Computed values

Task: estimate the PBEsol+D3 result for a sheet of BiSbSe2Te.
Answer: conduction band minimum below the vacuum level 4.76 eV

Task: estimate the HSE06 result for a nanosheet of MoSTe (2L, parallel, top-layer S over bottom-layer Te) (remark: doubtful).
Answer: conduction band minimum below the vacuum level 3.13 eV

Q: What does HSE06@PBE give for a nanosheet of MoTe2 (180°-twisted bilayer with Te in the hollow position)?
A: The conduction band minimum below the vacuum level is 3.46 eV.

Task: estimate the r2SCAN+D3(BJ) result for a nanosheet of Bi2S3 (bilayer, 0° twist, S atop S).
Answer: conduction band minimum below the vacuum level 5.20 eV

Task: estimate the LDA result for a nanosheet of WSeTe (bilayer, 0° twist, Se at the hollow site) (remark: doubtful).
Answer: conduction band minimum below the vacuum level 3.45 eV

Q: What does PBE+D3(BJ) give for a nanosheet of SnO2 (2L, θ = 0°, O aligned over a deeper O atom)?
A: The conduction band minimum below the vacuum level is 5.96 eV.

Q: What does rev-vdW-DF2 give for a nanosheet of WSe2?
A: The conduction band minimum below the vacuum level is 3.69 eV.

Q: What does optB88-vdW give for a nanosheet of In2TeSe (2L, parallel, top-layer Se over bottom-layer Te) (remark: doubtful)?
A: The conduction band minimum below the vacuum level is 3.90 eV.

Q: What does LDA give for a nanosheet of GeBi2Te4 (two monolayers stacked with a 180° twist, tellurium above tellurium) (remark: doubtful)?
A: The conduction band minimum below the vacuum level is 4.38 eV.

Task: estimate the PBE+D3(BJ) result for a nanosheet of InS (180°-twisted bilayer with S in the hollow position).
Answer: conduction band minimum below the vacuum level 4.71 eV

Task: estimate the r2SCAN+D4 result for a nanosheet of Al2SeS (2L, parallel, top-layer Se over bottom-layer Al).
Answer: conduction band minimum below the vacuum level 4.00 eV

Q: What does LDA give for a nanosheet of ZrS2 (two monolayers stacked with a 180° twist, sulfur above sulfur)?
A: The conduction band minimum below the vacuum level is 5.69 eV.

Task: estimate the LDA result for a nanosheet of HgGeSe2 (two monolayers stacked with a 180° twist, selenium above selenium) (remark: doubtful: the smearing may have much effect on the result).
Answer: conduction band minimum below the vacuum level 5.59 eV

Q: What does PBE+D3(BJ) give for a nanosheet of BiInSeTe2 (2L, parallel, top-layer Te over bottom-layer Se) (remark: doubtful)?
A: The conduction band minimum below the vacuum level is 5.07 eV.

Task: estimate the r2SCAN+D3(BJ) result for a nanosheet of PbHgTe2.
Answer: conduction band minimum below the vacuum level 4.69 eV

Task: estimate the revPBE+D3 result for a nanosheet of SnS2 (two monolayers stacked with a 180° twist, sulfur above tin).
Answer: conduction band minimum below the vacuum level 5.21 eV

Task: estimate the LDA result for a sheet of MoS2 (two layers, parallel, S over S).
Answer: conduction band minimum below the vacuum level 4.23 eV

Q: What does LDA give for a nanosheet of SbNbC2 (two monolayers stacked with a 180° twist, antimony above carbon) (remark: doubtful)?
A: The conduction band minimum below the vacuum level is 5.55 eV.

Q: What does r2SCAN+rVV10 give for a nanosheet of Hf2N2IBr (two monolayers stacked with a 180° twist, iodine above hafnium) (remark: doubtful)?
A: The conduction band minimum below the vacuum level is 4.80 eV.

Q: What does rVV10 give for a nanosheet of LuTlPI (two monolayers stacked with a 180° twist, thallium above iodine) (remark: doubtful)?
A: The conduction band minimum below the vacuum level is 3.94 eV.

Q: What does r2SCAN+D3(BJ)+SOC give for a nanosheet of WSSe (2L, parallel, top-layer S over bottom-layer W) (remark: doubtful)?
A: The conduction band minimum below the vacuum level is 3.42 eV.

Q: What does PBE+D3(BJ) give for a nanosheet of WSTe (180°-twisted bilayer with S in the hollow position) (remark: doubtful)?
A: The conduction band minimum below the vacuum level is 3.02 eV.

Task: estimate the PBE+D3(BJ) result for a nanosheet of PbI2 (bilayer, 180° twist, I above subsurface I).
Answer: conduction band minimum below the vacuum level 3.80 eV

Q: What does PBE+D3(BJ) give for a nanosheet of HfS2 (two monolayers stacked with a 180° twist, sulfur above sulfur)?
A: The conduction band minimum below the vacuum level is 5.24 eV.